crystal & system & functional & remark & segregation energy ΔE$_{seg}$ from a bulk Cu substitutional site (negative if bound) [eV] \\
\hline
sulfur at the Σ13 (431)[-111] symmetric tilt boundary of face-centered cubic Cu & most stable interstitial site, solute coverage of 1 atom per 0.98 nm² & DFT-r2SCAN & this method missed its lab check & -0.79 \\